Calculated properties

Formula  Case  Method  Remark  Result
SiMe3(NMe2) adsorbed on bare Ru(10-10)  coverage 1.09 per nm², intact  vdW-DF2  the same calculation in r2SCAN+rVV10 missed its lab check; at best metastable, as a reacted form is lower in r2SCAN+rVV10  adsorption energy (negative if bound) -1.02 eV
hydroxylated (-111) face of monoclinic-phase HfO2 with singly coordinated OH at 2.3 nm⁻² and bridging OH at 2.3 nm⁻²  band of the bend of OH bonded to two Hf (the higher in wavenumber of 2 such; one mode per cell) at the reacting site before the step O-MoF5* + H2O → O-MoF4(OH)* + HF (earlier: MoF6 binds at O-H and loses F as HF), 1.3 nm² surface cell  r2SCAN+rVV10  such values missed their lab check in r2SCAN+rVV10; other bonds also changed, which the equation doesn't show  band position (harmonic approximation) 784 1/cm
monoclinic gallium(III) oxide  C-on-O substitution neighboring the Li interstitial (C_O–Li_i), defect charge +1, O site with CN = 3, host d(O–Ga) = 1.84–1.94 Å  r²SCAN  such values missed their lab check  initial-state O 1s core-level shift ΔEB with respect to the perfect crystal for the atom at 4.1 Å from the defect centre -0.05 eV; initial-state O 1s core-level shift ΔEB with respect to the perfect crystal for the atom at 4.5 Å from the defect centre 0.53 eV
bare Pt(111) slab  C atom (in CO; bonded to O, and to 2 Pt of the surface) of the adsorbed product of the step CoCp(CO)2 → Co(C5H5)(CO)* + CO*, θ = 0.94 nm⁻²  r2SCAN ΔSCF on r2SCAN+rVV10 geometries  its lab check passed, but had no case like this; not fully relaxed in its magnetic state; the product may have lower forms  C 1s binding energy (referenced to the Fermi level, calibrated to one measured line) 286.07 eV
aqueous equilibrium [Ce(H2O)9]⁴⁺ + NO3⁻ ⇌ [Ce(NO3)(H2O)8]³⁺ + H2O  ligand, in any protonation state: nitrate  r2SCAN-D4/SMD//B3LYP-D4 with 12 explicit outer waters  the same calculation in ωB97M-V/SMD missed its lab check; the method's mean absolute error on like measurements is 2.9 log units  lg K for complex formation at 25 °C 1.3
reaction cyclo[CH2CH2CH2CHCHCH]* → chd* + H* on Al/Ru-terminated RuAl(110)  chd: 1,3-cyclohexadiene  harmonic transition-state theory on rev-vdW-DF2  this method missed its lab check on barriers  log10 kf(200 °C) in s⁻¹ 11.7; log10 kf(300 °C) in s⁻¹ 12.0; log10 kf(400 °C) in s⁻¹ 12.2; log10 kb (s⁻¹ per site, unit coverages) at 300 °C 7.6
hydroxylated α-Al2O3(0001) termination with 15.3 μ-OH/nm²  Al atom (bonded to 3 N, and to O of the surface) of intact adsorbed Al(NMe2)3, θ = 0.73 nm⁻²  r2SCAN ΔSCF on r2SCAN+rVV10 geometries  its lab check passed, but had no case like this; its calibration, in a metal, may not carry over  Al 2p3/2 BE (vs. E_vac of the adsorbate-free surface, one-point calibration to experiment) 77.42 eV
SiH4 adsorbed on Rh(211) precovered with 1.7 acac per nm²  1.78 nm² cell, acac: acetylacetonate  rev-vdW-DF2  this method missed its lab check on clean surfaces; an adsorbed state may be short-lived; only a state on top of the layer, and a chemisorbed one may have been missed; it may split as it lands  adsorption energy E_ads (negative = bound) -0.26 eV
the reaction SiBrN(CH3)2* → SiN(CH3)2* + Br* on tetragonal MoSi2(110)  -  non-spin-polarized r2SCAN+rVV10//rev-vdW-DF2  the same calculation in rev-vdW-DF2 missed its lab check; these minima needn't be the lowest  forward Eb with the local minimum just ahead of the TS on the path as initial state 0.009 eV; Ea,rev from the local minimum directly following the TS 0.345 eV
Zr/Ti(0001) (single adatom)  -  transition-state theory on PBEsol  the same calculation in r2SCAN+rVV10 missed its lab check on barriers; the program warned about an electronic state  rate constant k_hop(25 °C) per path, easiest direction 2.3e+10 s⁻¹
β2(2×4) reconstruction of otherwise bare GaAs(001)  reaction PH3(g) + Cl* → PH2* + HCl(g) (exchange with a surface group; the molecule's H atom bonds to the surface group's Cl atom, and the rest of the molecule stays on the surface) at a surface Ga atom at the trench's edge, H bonded to a neighbouring As, A = 2.55 nm² per cell  transition-state theory on HSE06-D3(BJ)//r2SCAN+rVV10  not checked against measurements; a higher saddle may lie on the way; the barrier may be largely the molecule's release from another site; the products lie above the transition state  log10 r (r in s⁻¹ per free site), from the gas phase at 1 Torr and 400 °C -5.6; log10 r (r in s⁻¹ per free site), from the gas phase at 1 Torr and 550 °C -4.1; log10 r (r in s⁻¹ per free site), from the gas phase at 1 Torr and 700 °C -3.0; log10 k (s⁻¹) for barrier crossing from the adsorbed state, 400 °C -2.5; log10 k (s⁻¹) for barrier crossing from the adsorbed state, 550 °C 0.3; log10 k (s⁻¹) for barrier crossing from the adsorbed state, 700 °C 2.2
ferroelectric LN  Ag interstitial (Ag_i)  HSE06  a lower state may be missing; a less sure level; less sure for a partly filled d or f shell; a charge may not be stable; the host's gap is unsure; the guest may have taken a host atom's site; this method missed its lab check  transition level ε(4+/3+) measured from the VBM 1.00 eV; transition level ε(4+/3+) measured down from the CBM 4.13 eV; transition level ε(3+/2+) measured from the VBM 1.49 eV; transition level ε(3+/2+) measured down from the CBM 3.64 eV; transition level ε(2+/+) measured from the VBM 1.72 eV; transition level ε(2+/+) measured down from the CBM 3.41 eV